Calculated properties

PET-OMat-S (machine-learned potential) gives chalcopyrite CuAlTe2 (remark: without LO-TO splitting) a highest Γ-point phonon frequency of 308 cm⁻¹.